Calculated properties

According to HSE06, O vacancy in the vicinity of the a-InGaZnO₄/a-SiO₂ interface (model no. 2) (0.5 Å deep in the a-InGaZnO₄ layer measured from interface 2, bonded to 2 In and 1 Si) (remark: one site in one model; the defect moves or rebonds away from this site) has a M_tot (spin) for charge state +2 of 0.00 μB and a shortest In-In distance across the vacancy in charge state +2 of 4.12 Å.
According to HSE06, interstitial H near the interface of nitrided SiO2 on 4H-SiC(11-20) (3.8 Å into the 4H-SiC from interface 2, bonded to 1 C + 1 Si at charge +1, bonded to 3 Si at charge -1) (remark: one site in one model) has a M_tot (spin) for charge state +1 of 0.00 μB, a nearest-neighbour distance of the H atom (H–C), q = +1 of 1.108 Å and a q_IAO(H), charge state +1 of 0.25 e.